| formula | space group | system | method | remark | result |
|---|---|---|---|---|---|
| Sb6S4Se2Te3 | - | neutral missing Sb atom (site 5 of 6) in a sheet, supercell size: 30 atoms | DFT-PBEsol | - | height between the outermost atoms 7.144 Å; mean outward shift of the defect site's first shell of neighbours -0.364 Å; largest shift of a host atom 2.130 Å |
| Ir4Cu | I4/m | (101) surface, 6.4 Å film | HSEsol | doubtful: it includes the strain energy of another functional's geometry | surface energy 3.3 J/m2 |
| InPd2Sb | P21/c, monoclinic | (001) facet, slab thickness = 9.2 Å | hybrid DFT (HSE06) | - | density of states within about 0.2 eV of the Fermi level 0.297 states/eV per atom |
| Nb5Si3 | P63/mcm | In substituting for Si, 1 in 12 | MACE-MPA-0 (machine-learned potential) | - | substitution energy 2.5 eV |
| Pd2Ta3 | I4/mmm, tetragonal | Au-for-Pd substitution, 10% Au substitution | DFT-PBEsol | - | density of states within about 0.4 eV of the Fermi level 0.715 states/eV per atom |
| ordered V3Te0.5Se0.5 | Pm-3, cubic | - | DFT-PBEsol | - | longitudinal speed of sound in a polycrystal 6.594 km/s; transverse speed of sound in a polycrystal 3.746 km/s; elastic Debye temperature 520.5 K |
| CuMgP | P-62m, hexagonal | - | DFT-PBEsol | - | energy of formation -0.5 eV/atom |
| Mg3IrCu2 | P-3m1 | Fe substituting for Cu (site 3 of 3), 1 in 12 | r²SCAN+rVV10 | - | spin polarisation near the Fermi level -6.97 %; net spin moment of the cell 3.403 μB; largest spin moment on one atom 3.199 μB |
| PtCo | P-3m1, trigonal | (10-10) facet, slab thickness = 4.6 Å | DFT-PBEsol | doubtful: the cells may differ in a second way, such as a distortion that only some of them made, so their differences needn't come from the stated change | net moment 1.1 μB/atom |
| MnKCl3 | P4/mbm, tetragonal | - | PET-OMat-S (machine-learned potential) | not the ground state | lowest optical phonon at the zone centre (negative if imaginary) 31.83 cm⁻¹ |
| Ni8Y3La | Cm, monoclinic | neutral missing Ni atom (site 3 of 4), 36-atom cell, μi = μi(pure element) | PET-OMat-S (machine-learned potential) | - | defect formation energy 1.7 eV |
| FrLiPo | P4/nmm | (100) surface, 15.4 Å film | HSE12s+SOC | - | ionization energy 3.4 eV |
| In2PAs | Pmn21 | (100) surface, 6.3 Å film | DFT (LDA) | doubtful: it includes the strain energy of another functional's geometry | surface energy 0.8 J/m2 |
| Ga4SrO7 | C2/c, monoclinic | Zn-for-Ga substitution (site 1 of 2), 1 out of 8 | hybrid DFT (HSE06) | - | theoretical widest gap near the Fermi level 2.699 eV; theoretical gap between filled and empty levels 0.690 eV; net spin moment of the cell 1 μB; largest spin moment on one atom 0.650 μB |
| TaTi4N4 | I4/m, tetragonal | neutral missing N atom, supercell size: 36 atoms | HSE12s | - | density of states within about 0.4 eV of the Fermi level 0.352 states/eV per atom |
| NaTl2AlF6 | Fm-3m | neutral Al vacancy, 40-atom cell, from the pure elements | DFT (r2SCAN) | - | defect formation energy 13.1 eV |
| Ti5Se4 | I4/m | - | r²SCAN+SOC | - | density of states within about 0.2 eV of the Fermi level 0.717 states/eV per atom |
| KNaEuNbO5 | P4/nmm | (100) surface, 11.3 Å film | HSEsol | - | largest spin moment on one atom 6.001 μB |
| ScCo4Sn2Ge4 | I-42m | - | r²SCAN+rVV10 | - | volume 16 Å³/atom |
| Al2PAs | Pca21 | - | DFT (r2SCAN) | - | mean electron mass 0.17 m_e |
| Ta2Nb4As3P3 | C2 | neutral As-on-Nb antisite (site 3 of 3), 36-atom cell, from the pure elements | hybrid DFT (HSE06) | doubtful: it includes the strain energy of another functional's geometry | defect formation energy 5.1 eV |
| Mo4W2Ta2Ti | C2/m, monoclinic | (100) facet, slab thickness = 12.8 Å | vdW-DF | - | work function 3.9 eV |
| ordered AlP0.4Sb0.6 | I-4m2, tetragonal | neutral interstitial Cu atom, 50-atom cell, μi = μi(pure element) | DFT (r2SCAN) | - | defect formation energy 1.8 eV |
| ordered Mg0.2Cd0.8S0.6Te0.3Se0.1 | Pm, monoclinic | - | revM06 | - | theoretical band gap 2.7 eV |
| spinel FeYb2S4 | - | - | hybrid DFT (HSE06) | 4f moments left out | largest spin moment on one atom 3.483 μB |
| AlCuPt2 | P4/mmm, tetragonal | Sn-for-Cu substitution, 1 out of 8 | DFT (r2SCAN) | - | substitution energy 0.7 eV |
| BaH2I2O7 | C2/c, monoclinic | Br-for-O substitution (site 4 of 4), 1 out of 14 | DD-RSH-CAM | doubtful: a missing or small moment may come from starting with too little spin, or none | theoretical widest gap near the Fermi level 2.962 eV; theoretical gap between filled and empty levels 0.000 eV; net spin moment of the cell 0.000 μB; largest spin moment on one atom 0.000 μB |
| GaIn2P2Sb | Cm, monoclinic | - | DFT-PBEsol | - | elastic Debye temperature 275.8 K |
| Ga3Co4CaSrB | C2, monoclinic | - | DFT (r2SCAN) | - | theoretical band gap 0.0 eV |
| Au5In3 | Cmcm | Zn substituting for In (7-fold site), 1 in 12 | DFT-PBEsol | - | substitution energy 0.2 eV |
| V2InYO8 | I-4m2, tetragonal | (100) facet, slab thickness = 3.5 Å | DFT-PBEsol | - | ionization energy 7.3 eV |
| FeCsF4 | P4/nmm, tetragonal | - | DFT (r2SCAN) | not the ground state | largest spin moment on one atom 4.296 μB |